Computed values

crystal & space group & case & theory & remark & result \\
\hline
V$_3$SnO$_8$ & P1 & Cr atom occupying a vanadium lattice site (site 3 of 3), on 1 of 9 sublattice sites & GGA-PBEsol & doubtful: it relaxed to a cell whose proportions differ from the given one's by over 8% & DOS near E$_F$ (about ±0.4 eV) 0.354 states/eV per atom; spin polarisation near the Fermi level 71.40 %; total spin magnetic moment of the cell 10 μ_B; largest single-site spin moment (m$_{max}$) 2.274 μ_B \\
CuSbF$_6$ & Fm$\bar{3}$m & P atom occupying a Sb lattice site, on 1 of 4 sublattice sites & PBEsol+DMFT & - & largest long-lived d-shell local moment in the paramagnetic state 0.930 μ_B; maximum equal-time d-shell moment 0.997 μ_B \\
TiRh & - & (001) thin film, about 8 Å thick, with gold in place of the outermost rhodium & GGA-PBEsol & - & average nearest-neighbor distance 2.559 Å; distance between the outermost atomic planes 6.972 Å; minimum distance d$_{min}$ from a substitution site to any atom in the rest of the slab 2.574 Å \\
CdZnSi2As4 & I-4 & - & r2SCAN meta-GGA & - & volume per atom 22.7 Å3/atom \\
VMn$_3$Te$_8$ & R$\bar{3}$m & two-dimensional (2D) nanosheet, number of layers: 1 & HSE06 hybrid DFT & doubtful: it includes the strain energy of another functional's geometry & enthalpy of formation -0.37 eV per atom \\
CaCu2GeS4 & I-42m & (100) surface, 14.5 Å film & PBEsol+D3(BJ) & - & E$_{vac}$ − E$_{VBM}$ 5.04 eV \\
ordered Al$_{0.5}$Ga$_{0.5}$Ge$_2$Sb & I$\bar{4}$ & - & PET-OMat-S (machine-learned potential) & - & G$_{Hill}$ 29.51 GPa; Young's modulus (Voigt–Reuss–Hill average) 73.26 GPa; highest Gamma-point phonon wavenumber of the calculated cell 338.1 1/cm; energy relative to the composition-weighted average of GaGe$_2$Sb and AlGe$_2$Sb in their I$\bar{4}$2d forms 1.195 meV atom⁻¹; isotropic Poisson ratio (VRH) 0.241; empirically predicted hardness H$_V$ 4.456 GPa \\
Fe2GaAl & P4/mmm & neutral Al-on-Fe antisite, 32-atom cell, from the pure elements & GGA-PBEsol & - & formation enthalpy 0.75 eV \\
Al & I4/mmm & Bi substituting for Al, 1 in 36 & GGA-PBEsol & - & substitutional energy 1.45 eV \\
Y$_4$SbAsSe$_2$ & P2/m & Sn atom occupying a Sb lattice site, on 1 of 4 sublattice sites & HSE06 hybrid DFT & - & DOS near E$_F$ (about ±0.4 eV) 0.291 states/eV per atom \\
CoTeBr & Cm & neutral Co vacancy, 36-atom cell, from the pure elements & r2SCAN+rVV10 & - & formation enthalpy 1.15 eV \\
G-phase Ti$_6$Ni$_7$Al$_{16}$ & - & neutral Al vacancy (12-fold site), 29-atom supercell & HSE06 hybrid DFT & - & DOS near E$_F$ (about ±0.4 eV) 0.272 states/eV per atom \\
In$_3$NSb$_2$(100) surface & I$\bar{4}$m2 & film thickness 4.2 Å & r2SCAN meta-GGA & - & average nearest-neighbor distance 2.446 Å; extent of the slab's atomic coordinates along the surface normal 4.310 Å; shortest interatomic distance 2.053 Å \\
FeCo2Ga & Fm-3m & Sb substituting for Co, 1 in 16 & r2SCAN meta-GGA & - & substitutional energy 2.82 eV \\
Ti$_3$Nb$_3$Ir$_2$ & Pmm2 & neutral Ir vacancy (site 1 of 2), 32-atom supercell & optB88-vdW & - & DOS near E$_F$ (about ±0.4 eV) 0.987 states/eV per atom \\
Au5Cu & - & (010) film, about 8 Å thick ({11-20} on the underlying hexagonal axes), with Pd for the outermost Au & HSE06 hybrid DFT & - & DOS near E$_F$ (about ±0.2 eV) 0.274 states/eV per atom \\